Simulation summary

LaCu2BiO2Te2 (space group Cmm2)
functional: PBEsol+D3(BJ)
E_onset (α = 10 μm⁻¹): 1.413 eV
reflectance at 589 nm: 40.54 %
589 nm refractive index: 4.085
extinction coefficient k at 589 nm: 1.274
193 nm refractive index: 1.512
extinction coefficient k at 193 nm: 2.156

MnFeCo6 (space group Pmmm)
functional: MEAM (force field)
energy relative to the Cmmm ordering: 0.629 meV/atom

Cs4CdZnGe2 (space group C2/m), on the lattice of Cs4CdZnPb2
functional: revTPSS
calculated bandgap energy: 0.16 eV

SeO2 (space group Pmc21), under biaxial strain of +2% in the (010) plane
functional: r2SCAN+D3(BJ)
calculated bandgap energy: 3.88 eV

Zn4STe3 (space group P3m1)
functional: DFT (PBEsol)
polycrystalline shear modulus in the Voigt-Reuss-Hill approximation: 24.28 GPa
Young's modulus (Voigt–Reuss–Hill average): 63.54 GPa
C11: 88.48 GPa
C12: 40.91 GPa
C13: 32.59 GPa

C2H18CdN2O12S2 (space group P-1), +1.6% (001) biaxial strain, out-of-plane dimension fixed
functional: DFT (r2SCAN)
calculated bandgap energy: 5.31 eV

WPt5 (space group P4/mmm), under 5 GPa
functional: DFT (r2SCAN)
atomic volume: 15.1 Å³ per atom

CoPt5 (space group P4/mmm)
functional: DFT-LDA
remark: doubtful
magnetocrystalline anisotropy K per atom (K > 0 for an easy axis): 0.160 meV/atom
MAE per unit volume (positive for easy-axis anisotropy): 1.789 MJ/m³

CdRhTe (space group F-43m)
functional: SevenNet-l3i5 (machine-learned potential)
remark: without LO-TO splitting
top zone-centre optical mode: 131 cm^-1

Mn2Fe3Sn3 (space group Pmmm)
functional: DFT (PBEsol)
density of states within about 0.2 eV of the Fermi energy: 0.879 states/eV per atom
near-EF spin polarization: -19.83 %
largest local magnetic moment (spin contribution): 2.702 Bohr magnetons

orthorhombic NiGe, -0.5% axial strain in the [001] direction
functional: DFT-LDA
density of states within about 0.2 eV of the Fermi energy: 0.290 states/eV per atom

C6H3I2NSe3 (space group P-1), +1.5% axial strain in the [010] direction
functional: rVV10
elastic strain energy: 0.128 meV/atom
σ_uniaxial (tensile > 0): 0.152 GPa

C6H16O14 (space group P-1)
functional: HISS
calculated lowest direct band-gap energy E_dir: 8.041 eV
directional harmonic mean hole mass ⟨1/mh*⟩⁻¹: 1.659 m0

MnSn2TaO8 (space group Immm)
functional: DFT (r2SCAN)
calculated bandgap energy: 0.35 eV

LiCuHgSiS4 (space group I-4)
functional: DFT-LDA
Debye temperature from elastic wave velocities: 278.4 K

CdZn3Te4 (space group P-4m2)
functional: HSE12
calculated lowest direct band-gap energy E_dir: 2.455 eV

Pb4ZnSe4Te (space group P3m1)
functional: hybrid DFT (HSE06)
calculated lowest direct band-gap energy E_dir: 1.459 eV

Pt7Al (space group Fm-3m)
functional: GFN1-xTB (tight binding)
atomic volume: 16.3 Å³ per atom

CaRuNi3O8 (space group R-3m)
functional: SOGGA11
remark: doubtful: it includes the strain energy of another functional's geometry
ΔHf: -0.88 eV/atom

Ru2Al3 (space group I4/mmm), -1.5% axial strain in the [100] direction
functional: DFT (PBEsol)
atomic volume: 13.4 Å³ per atom

Ta2NbIr3In3 (space group Amm2)
functional: SCAN
remark: doubtful: it includes the strain energy of another functional's geometry
ΔHf: -0.34 eV/atom

KBaAs (space group P-62m)
functional: DFT (r2SCAN)
atomic volume: 35.0 Å³ per atom

V11Mo (space group Immm)
functional: hybrid DFT (HSE06)
density of states within about 0.4 eV of the Fermi energy: 1.183 states/eV per atom

Y4GeBiSe2 (space group Imma), Imma order with 46% unlike pairs
functional: PET-OMAD-S (machine-learned potential)
energy relative to the P2/m ordering: 1.055 meV/atom

SrTl2Se2O8 (space group R-3m)
functional: HISS+SOC
C33: 29.94 GPa
C44: 8.33 GPa
Poisson's ratio νH in the Hill approximation: 0.415
longitudinal acoustic velocity (polycrystalline average): 2.207 km/s
S-wave velocity of the polycrystalline material: 0.841 km/s
Debye temperature from elastic wave velocities: 111.1 K

InGa4P2As3 (space group Imm2), -3% axial strain in the [010] direction
functional: SG4
effective mass of electrons: 0.05 m0

ZrMoCN (space group R3m)
functional: PET-MAD-S 1.6 (machine-learned potential)
lowest Γ-point phonon frequency excluding acoustic modes (imaginary reported as negative): 141.4 cm^-1

ZrSc2Pt3Zn3 (space group Amm2)
functional: PET-OMAD-S (machine-learned potential)
ΔHf: -0.88 eV/atom

Cs2YScO4 (space group P-3m1)
functional: DFT (r2SCAN)
effective mass of electrons: 0.47 m0

AgAlS2 (space group Pna21)
functional: DFT (r2SCAN)
ΔHf: -0.93 eV/atom

Cu2SnSiF12 (space group P-1)
functional: hybrid DFT (HSE06)
largest local magnetic moment (spin contribution): 0.872 Bohr magnetons

tetragonal CaTiO3 perovskite, +2.4% [100] uniaxial strain, lateral dimensions fixed
functional: GW (G0W0@r2SCAN)
calculated lowest direct band-gap energy E_dir: 3.872 eV
experiment: unstrained CaTiO3 (orthorhombic perovskite, Pnma): smallest direct gap = 3.5 eV (Gamma-Gamma, approximate)